First-principles data

HSE06 on r²SCAN geometries run on amorphous InGaZnO4, O atom (bonded to 2 In and 1 Ga; 3.65 Å from the defect) at interstitial H (charge +1; as a hydroxyl; nearest metals Zn at 2.2 Å, Ga at 2.3 Å, In at 2.4 Å, In at 2.6 Å and Zn at 2.7 Å) (remark: such values missed their lab check; a learned potential made the glass; the sign means little, as η is near 1) finished: quadrupole coupling C_Q of ¹⁷O = 4.77 MHz
HSE06 on r²SCAN geometries run on amorphous In-Ga-Zn oxide (In:Ga:Zn = 1:2:1), O atom (bonded to 1 In, 1 Ga and 1 Zn at 1.86 to 2.15 Å), defect-free, quenched sample 1 (remark: such values missed their lab check; a learned potential made the glass) finished: quadrupole coupling C_Q of ¹⁷O = 5.94 MHz
r2SCAN meta-GGA run on amorphous In-Ga-Zn oxide (In:Ga:Zn = 4:1:1), O atom (bonded to 4 In at 2.10 to 2.23 Å), defect-free, quenched sample 2 (remark: such values missed their lab check; a learned potential made the glass; the sign means little, as η is near 1) finished: quadrupole coupling C_Q of ¹⁷O = -2.61 MHz, field-gradient asymmetry η = 0.97
LAK on r²SCAN geometries run on amorphous In-Ga-Zn oxide (In:Ga:Zn = 2:1:1), O atom (bonded to 1 Ga and 3 Zn; 3.02 Å from the defect) at an O vacancy (charge +2; the missing O was bonded to 1 In, 2 Ga and 1 Zn; nearest metals Ga at 2.1 Å, Ga at 2.2 Å, In at 2.7 Å, Ga at 3.0 Å and Zn at 3.1 Å) (remark: such values missed their lab check; a learned potential made the glass; includes a lasting rearrangement of the glass) finished: quadrupole coupling C_Q of ¹⁷O = 3.29 MHz
r2SCAN meta-GGA run on amorphous In-Ga-Zn oxide (In:Ga:Zn = 2:1:2), O atom (bonded to 1 In and 2 Ga; to 2 In and 2 Ga without the defect; 2.99 Å from the defect) at an O vacancy holding two H (charge +2; as one H on metal and a hydroxyl; the missing O was bonded to 1 In, 1 Ga and 2 Zn; nearest metals Zn at 1.8 Å, Zn at 2.0 Å, Ga at 2.2 Å, In at 2.9 Å and Zn at 3.3 Å) (remark: such values missed their lab check; a learned potential made the glass) finished: quadrupole coupling C_Q of ¹⁷O = 4.90 MHz, field-gradient asymmetry η = 0.32
r2SCAN meta-GGA run on amorphous In-Ga-Zn-O (In:Ga:Zn = 1:4:1), O atom (bonded to 1 In and 2 Ga; 2.73 Å from the defect) at an O vacancy holding two H (charge 0; as two H on metals; the missing O was bonded to 1 In and 2 Ga; nearest metals Ga at 2.1 Å, Ga at 2.4 Å, In at 2.5 Å, Ga at 2.9 Å and Ga at 3.3 Å) (remark: such values missed their lab check; a learned potential made the glass) finished: quadrupole coupling C_Q of ¹⁷O = 4.62 MHz, field-gradient asymmetry η = 0.64
HSE06 on r²SCAN geometries run on amorphous In-Zn-O with In:Zn = 1:1, O atom (bonded to 1 In and 2 Zn; 3.06 Å from the defect) at an O vacancy holding one H (charge -1; as H on metal; the missing O was bonded to 1 In and 3 Zn; nearest metals Zn at 1.8 Å, Zn at 2.1 Å, In at 2.2 Å, Zn at 2.4 Å and Zn at 3.3 Å) (remark: such values missed their lab check; a learned potential made the glass; it may ionize in a larger cell; metals trap two of the electrons, and in HSE06 such forms are almost never as stable as charge +1) finished: quadrupole coupling C_Q of ¹⁷O = 4.99 MHz
r²SCAN with semicore states run on amorphous In-Ga-Zn-O (In:Ga:Zn = 3:1:2), O atom (bonded to 1 In and 3 Zn at 1.87 to 2.25 Å), no defects, quench #5 (remark: such values missed their lab check; a learned potential made the glass) finished: quadrupole coupling C_Q of ¹⁷O = 1.75 MHz
HSE06 on r²SCAN geometries run on amorphous Ga2O3, O atom (bonded to 3 Ga; 3.01 Å from the defect) at interstitial H (charge -1; as a hydroxyl; nearest metals Ga at 2.4 Å, Ga at 2.7 Å, Ga at 2.8 Å, Ga at 2.9 Å and Ga at 3.1 Å) (remark: such values missed their lab check; a learned potential made the glass; metals trap two of the electrons, and in HSE06 such forms are almost never as stable as charge +1) finished: quadrupole coupling C_Q of ¹⁷O = 5.94 MHz
LAK on r²SCAN geometries run on amorphous In-Ga-Zn oxide (In:Ga:Zn = 2:1:3), O atom (bonded to 1 In, 1 Ga and 1 Zn at 1.86 to 2.17 Å), defect-free, quenched sample 1 (remark: such values missed their lab check; a learned potential made the glass) finished: quadrupole coupling C_Q of ¹⁷O = 2.71 MHz
r2SCAN meta-GGA run on amorphous In-Ga-Zn-O (In:Ga:Zn = 1:1:2), O atom (bonded to 1 In and 3 Zn; 3.83 Å from the defect) at an O vacancy (charge +2; the missing O was bonded to 1 In and 3 Zn; nearest metals Zn at 2.0 Å, Zn at 2.0 Å, Zn at 2.3 Å, In at 2.4 Å and In at 3.3 Å) (remark: such values missed their lab check; a learned potential made the glass; includes a lasting rearrangement of the glass) finished: quadrupole coupling C_Q of ¹⁷O = 2.16 MHz, field-gradient asymmetry η = 0.74
r2SCAN meta-GGA run on amorphous In2O3, O atom (bonded to 3 In at 2.00 to 2.14 Å), no defects, quench #1 (remark: such values missed their lab check; a learned potential made the glass) finished: quadrupole coupling C_Q of ¹⁷O = 5.29 MHz, field-gradient asymmetry η = 0.38
LAK on r²SCAN geometries run on amorphous In-Ga-Zn-O (In:Ga:Zn = 3:1:1), O atom (bonded to 4 In; 3.91 Å from the defect) at interstitial H (charge +1; as a hydroxyl; nearest metals In at 2.4 Å, In at 2.5 Å, In at 2.6 Å, Ga at 3.1 Å and In at 3.1 Å) (remark: such values missed their lab check; a learned potential made the glass) finished: quadrupole coupling C_Q of ¹⁷O = 1.27 MHz
LAK on r²SCAN geometries run on amorphous In-Ga-Zn oxide (In:Ga:Zn = 1:3:2), O atom (bonded to 1 In and 2 Ga at 1.82 to 2.16 Å), defect-free, quenched sample 1 (remark: such values missed their lab check; a learned potential made the glass) finished: quadrupole coupling C_Q of ¹⁷O = 3.62 MHz
LAK on r²SCAN geometries run on amorphous Ga-Zn-O with Ga:Zn = 5:1, O atom (bonded to 3 Ga; 2.91 Å from the defect) at an O vacancy holding one H (charge -1; as H on metal; the missing O was bonded to 3 Ga; nearest metals Ga at 1.5 Å, Ga at 1.7 Å, Ga at 1.9 Å, Ga at 3.3 Å and Ga at 3.5 Å) (remark: such values missed their lab check; a learned potential made the glass; metals trap two of the electrons, and in HSE06 such forms are almost never as stable as charge +1) finished: quadrupole coupling C_Q of ¹⁷O = 4.75 MHz
LAK on r²SCAN geometries run on amorphous In-Zn-O with In:Zn = 2:1, O atom (bonded to 2 In and 2 Zn at 2.05 to 2.19 Å), no defects, quench #2 (remark: such values missed their lab check; a learned potential made the glass) finished: quadrupole coupling C_Q of ¹⁷O = -3.40 MHz
LAK on r²SCAN geometries run on amorphous In-Ga-O with In:Ga = 1:1, O atom (bonded to 2 In and 1 Ga at 1.83 to 2.10 Å), no defects, quench #4 (remark: such values missed their lab check; a learned potential made the glass) finished: quadrupole coupling C_Q of ¹⁷O = 4.53 MHz
LAK on r²SCAN geometries run on amorphous Ga-Zn-O with Ga:Zn = 1:5, O atom (bonded to 1 Ga and 2 Zn; 2.87 Å from the defect) at an O vacancy holding one H (charge -1; as H on metal; the missing O was bonded to 1 Ga and 3 Zn; nearest metals Zn at 1.4 Å, Zn at 1.9 Å, Zn at 2.0 Å, Ga at 2.3 Å and Zn at 3.3 Å) (remark: such values missed their lab check; a learned potential made the glass; it may ionize in a larger cell; metals trap two of the electrons, and in HSE06 such forms are almost never as stable as charge +1; the sign means little, as η is near 1) finished: quadrupole coupling C_Q of ¹⁷O = 4.13 MHz